DFT results

| Compound | System | Method | Remark | Result |
|---|---|---|---|---|
| antipolar orthorhombic Hf<sub>0.5</sub>Zr<sub>0.5</sub>O<sub>2</sub> (Pbca) with 3.12% N substitution on the anion sublattice and 1.56% compensating vacancies on the O sublattice | clamped to the polar phase's (111) plane at -2% biaxial strain, in its own lowest orientation, one quasi-random Hf16Zr16O61N2 cell | LDA | not checked against measurements | short lattice constant of the pseudocubic cell 4.958 Å; intermediate pseudocubic lattice constant 4.999 Å; largest of the three pseudocubic cell lengths 5.151 Å |
| •Si≡Si3 defect near the HfSiO<sub>4</sub>/Si(001) interface | 0.6 Å into the Si from interface 1, the upper (001) face of Si against HfSiO4, total charge -1, reaction: Si-H + H in a bond of the channel → bare Si + H2 | HISS + transition-state theory with a kT/h prefactor | one path at one site in one model; the bonds that change differ from those named; an end point may not be fully relaxed; the same calculation in HSE06 missed its lab check | log10 of the ZPE-corrected forward rate constant in s⁻¹ at 125 °C 0.4; log10 of the ZPE-corrected forward rate constant in s⁻¹ at 400 °C 5.7; base-10 logarithm of the reverse rate constant (s⁻¹) including zero-point energy at 125 °C 0.8; base-10 logarithm of the reverse rate constant (s⁻¹) including zero-point energy at 400 °C 6.0 |